Ga and La co-doped wurtzite AlN (8.33% and 8.33% of cation sites, respectively), zero pressure, one Al40Ga4La4N48 SQS; LDA (remark: the same calculation in r2SCAN+rVV10 missed its lab check); electromechanical coupling kt²: 7.5 %